- hexagonal Co(OH)Cl (P6_3mc): r2SCAN+U+rVV10 energy of formation -1.14 eV per atom
- monoclinic Ac2SbH3 (C2/m): DFT-r2SCAN energy of formation -0.93 eV per atom
- rhombohedral Rb3AgS2 (R-3c): r2SCAN+rVV10 energy of formation -1.03 eV per atom
- monoclinic Ag4In3Sn2 (C2/m): DFT-r2SCAN energy of formation 0.07 eV per atom
- tetragonal Ba2Ag7Zn (P-4m2): DFT-r2SCAN energy of formation -0.16 eV per atom
- monoclinic Sr2PbMnCl8 (P2/m): r2SCAN+U+rVV10 energy of formation -2.11 eV per atom
- Rb2NdBiS4 (P2/m): r2SCAN+rVV10 energy of formation -1.54 eV per atom
- tetragonal ordered SrIn0.8Ga0.2 (P4/mmm): DFT-r2SCAN energy of formation -0.51 eV per atom
- trigonal BaOs2O6 (P-31m): DFT-r2SCAN energy of formation -1.67 eV per atom
- MgHf2Au2 (P4/mbm): DFT-r2SCAN energy of formation -0.47 eV per atom
- rhombohedral Ni3Cr2V(PO4)6 (R3): r2SCAN+U energy of formation -2.14 eV per atom
- monoclinic CoTaSe2 (P2_1/c): r2SCAN+rVV10 energy of formation -0.57 eV per atom
- Y3TiNi8 (R3m): DFT-r2SCAN energy of formation -0.32 eV per atom
- orthorhombic Ca4AuSn3 (Pmm2): DFT-r2SCAN energy of formation -0.72 eV per atom
- monoclinic C14H10CdN2O5 (P2/c): r2SCAN+rVV10 energy of formation -0.31 eV per atom
- tetragonal InSn2 (I4/mmm): DFT-r2SCAN energy of formation 0.16 eV per atom